Simulation summary

crystal & symmetry & method & electron band mass [m_0] \\
\hline
VSn3O8 & Immm & r²SCAN & 2.94 \\